Calculated properties

(001)-oriented PtCo₅Mn₆ surface (Immm), film 18.2 angstroms in thickness by HSE06 → DOS near E_F (about ±0.2 eV) 0.433 states/eV per atom, near-E_F spin polarization -42.48 %, highest spin moment of any atom 4.036 μ_B
VTi₂ZrS₈ (P1̄), neutral vacancy on the Ti sublattice (v_Ti) (site 1 of 2), 36-atom supercell, referenced to the pure elements by SevenNet-l3i5 (machine-learned potential) → E_form 5.30 eV
(010)-oriented Sc₆PAs₅ surface (C2/m), film 11.4 angstroms in thickness by HISS → work function Φ 4.34 eV
Hg3Zn2Se2Te3 (Cm) by r2SCAN (remark: doubtful: the gap is so narrow that the bands may be crossed or inverted) → calculated min. direct gap 0.024 eV
Y₅LaSb₃As₃ (Cm) by WC (remark: doubtful: it includes the strain energy of another functional's geometry) → E_form -1.39 eV per atom
ScBiO4 (P2/c) by PBEsol → effective mass of electrons 0.35 mₑ
ordered Ga₀.₆₂₅Al₀.₃₇₅Se₀.₅S₀.₅ (P3m1), neutral Al antisite on the Ga site (Al_Ga) (site 2 of 5), 48-atom supercell, referenced to the pure elements by HSE06+D3(BJ) (remark: doubtful: it includes the strain energy of another functional's geometry) → E_form -0.27 eV
(110)-oriented RhLaBa₂O₆ surface (Fm3̄m), film 12.0 angstroms in thickness by BLYP → magnetic moment 0.20 μB per atom